Simulation summary

Calculations on gaseous MoO(CH3)Cl2 with ωB97X-D3(BJ) yield a dipole moment of 0.95 D.

Calculations on gaseous Hf(CH2SiMe3)Cl3 with PBE0-D3(BJ) yield a dipole moment of 1.90 D, an energy of the highest occupied molecular orbital of -8.00 eV, a computed ΔE_HOMO-LUMO of 6.40 eV, a zero-point energy (ZPE) of 367.1 kJ mol⁻¹, a standard molar entropy at 298 K of 542 J/(mol K) and an ω of the strongest IR band (harmonic) of 927 cm^-1.

With ωB97X-D3(BJ), we obtain for gaseous Hf(MeCp)2(CH3)(NH2) a dipole moment of 2.10 D.

With ωB97M-V without VV10//ωB97X-D3(BJ), we obtain for gaseous MnO2 (name: manganese dioxide) a dipole moment of 2.99 D.